Simulation summary

RuCuCo2Al4 (I4/mmm) / r2SCAN+SOC / DOS within ~0.4 eV of EF 0.353 states/eV per atom
Sc5Si3 (P63/mcm), Bi substituting for Sc (15-fold site), 1 in 20 / r2SCAN+SOC / DOS within ~0.4 eV of EF 0.607 states/eV per atom
ZnWF6 (R-3), neutral W vacancy, 32-atom cell / HSE / DOS within ~0.4 eV of EF 0.267 states/eV per atom
Sr₄Ca₃Au₂ (No. 12), neutral V(Sr) (15-fold site), 27-atom supercell / r2SCAN+SOC / DOS within ~0.4 eV of EF 0.879 states/eV per atom
Nb₆Mo₅Rh (No. 12) / r²SCAN / DOS within ~0.4 eV of EF 0.566 states/eV per atom
BiSb₂GaTe₆ (No. 8), neutral V(Sb) (site 2 of 2), 30-atom supercell / DFT-LDA / DOS within ~0.4 eV of EF 0.470 states/eV per atom
ScTe (No. 194) / GGA-PBEsol / DOS within ~0.4 eV of EF 0.616 states/eV per atom
Ti₆Ir₇Al₁₆ (No. 225), Hg(Al) (13-fold site), substituted fraction x = 1/16 / TM / DOS within ~0.4 eV of EF 0.580 states/eV per atom
Ti₃PdNi₃P₄ (No. 6) / HSE / DOS within ~0.4 eV of EF 0.222 states/eV per atom
Nb₆MoSn (No. 200) / GGA-PBEsol / DOS within ~0.4 eV of EF 0.743 states/eV per atom
Be12W (I4/mmm), neutral W vacancy, 52-atom cell / r²SCAN / DOS within ~0.4 eV of EF 0.156 states/eV per atom
Ti₃Sn (No. 223) / HSE / DOS within ~0.4 eV of EF 1.181 states/eV per atom
Sc4Cu4Al4In3Sn (Immm) / HSE / DOS within ~0.4 eV of EF 0.412 states/eV per atom / mixing energy relative to ScCuAlSn and ScCuAlIn in the Pmmm structure -3.769 meV per atom
Ti2Pt9In (P4/mmm), neutral Pt vacancy (site 4 of 4), 24-atom cell / DFT-LDA / DOS within ~0.4 eV of EF 0.439 states/eV per atom
ordered SrMg₀.₂₅Zn₀.₇₅ (No. 25) / GGA-PBEsol / DOS within ~0.4 eV of EF 0.915 states/eV per atom
Mg₄Pt₂GaSi (No. 187) / optB88-vdW / DOS within ~0.4 eV of EF 0.177 states/eV per atom
C15 TaCo2 (Fd-3m), Sb substituting for Co, 1 in 16 / PBEsol+SOC / DOS within ~0.4 eV of EF 1.437 states/eV per atom / total spin moment per cell 0.064 Bohr magnetons / largest on-site spin moment 0.014 Bohr magnetons
Ta₂WMo₂Si₃ (No. 15), Pb(Ta), substituted fraction x = 1/8 / TM / DOS within ~0.4 eV of EF 0.539 states/eV per atom
La₂VRh₃As₄ (No. 115) / r²SCAN / DOS within ~0.4 eV of EF 0.464 states/eV per atom / DOS spin polarization near EF 9.07 % / largest on-site spin moment 2.218 Bohr magnetons
Ca₄InSb (No. 123), Sn(Sb), substituted fraction x = 1/4 / GGA-PBEsol / DOS within ~0.4 eV of EF 0.530 states/eV per atom
La₂PdAs (No. 63), neutral V(As), 32-atom supercell / GGA-PBEsol / DOS within ~0.4 eV of EF 0.731 states/eV per atom
delta-Pd₂Al₃, Ga(Pd), substituted fraction x = 1/12 / r2SCAN+SOC / DOS within ~0.4 eV of EF 0.205 states/eV per atom
Ti₂V₃Fe (No. 166), Nb(Ti), with 12.5% niobium / r²SCAN / DOS within ~0.4 eV of EF 0.872 states/eV per atom
In₃Ti₂SnO₆ (No. 12) / r²SCAN / DOS within ~0.4 eV of EF 0.281 states/eV per atom / DOS spin polarization near EF 2.40 % / polycrystalline shear modulus in the Voigt-Reuss-Hill approximation 62.64 GPa / Young's modulus E in the Hill approximation 162.5 GPa / largest on-site spin moment 0.462 Bohr magnetons / mixing energy relative to InSnO₂ and InTiO₂ in the R3̄m structure -88.10 meV per atom